Calculated properties

Ge dangling bond bonded to two Si atoms and one Ge atom near the interface between SiO2 and fully relaxed Si0.5Ge0.5(001), 1.4 Å into the Si0.5Ge0.5 from interface 1, total charge 0, reaction: Ge• + H2O → Ge-OH + H
functional: RPBE
remark: one path at one site in one model; the released atom ends up bonded, not free; more than one step, with one saddle converged; not checked against measurements
ETS relative to neutral DB + H2O(g): 2.18 eV

Si dangling bond back-bonded to three Si atoms near the HfO2/Si(001) interface, 0.7 Å into the Si from interface 2, the lower (001) face of Si against HfO2, total charge 0, reaction: Si• + H2O → Si-OH + H
functional: LC-ωPBE
remark: one path at one site in one model; the bonds that change differ from those named; the released atom ends up bonded, not free; only one step of a longer route, starting from an intermediate; not checked against measurements
ETS relative to neutral DB + H2O(g): -0.42 eV
final-state energy on the reaction path, measured from the unreacted neutral dangling bond and isolated H2O: -2.29 eV